- trigonal TaNbCAs (P-3m1), As-site Sn, 1 in 8: DFT-HSE06 ΔE_sub 1.88 eV
- orthorhombic V4GaC2 (Cmcm), Ga-site Cd, 1 in 6: r²SCAN+SOC ΔE_sub 1.93 eV
- hexagonal TaW2MoN4 (P-6m2), N-site C (next to 3 Mo and 3 W), 1 in 16: DFT-r2SCAN ΔE_sub 0.15 eV
- hexagonal Ru2B3 (P63/mmc), B-site N (6-fold site), 1 in 24: DFT-PBEsol ΔE_sub 2.47 eV
- hexagonal Y3MnAl3Si2 (P-62m), Y-site Sc, 1 in 9: MACE-MPA-0 (machine-learned potential) (remark: not the ground state) ΔE_sub 0.10 eV
- rock salt cadmium selenide, Cd-site Pb, 1 in 16: DFT-HSE06 (remark: doubtful: it includes the strain energy of another functional's geometry) ΔE_sub 0.00 eV
- tetragonal Nb5Ir4Zn (P4/mmm), Nb-site Sc (site 2 of 3), 1 in 20: DFT-PBEsol ΔE_sub 0.01 eV
- monoclinic VSn2TaSe8 (P2/m), Se-site Bi (next to 1 Sn and 2 Ta), 1 in 16: rVV10 ΔE_sub 0.67 eV
- rhombohedral ordered Si0.5Ge0.5 (R3), Si-site Co (site 3 of 4), 1 in 24: DFT-r2SCAN ΔE_sub 1.67 eV
- monoclinic Sn8Si7C (Cm), Sn-site In (site 2 of 8), 1 in 24: PET-MAD-S 1.6 (machine-learned potential) ΔE_sub 0.30 eV
- tetragonal Ru2Al3 (I4/mmm), Ru-site W, 1 in 10: MACE-MPA-0 (machine-learned potential) ΔE_sub 2.13 eV
- 1T-silicon ditelluride, Si-site Cu, 1 in 9: rMS-RPBEl (remark: doubtful: it includes the strain energy of another functional's geometry) ΔE_sub 0.06 eV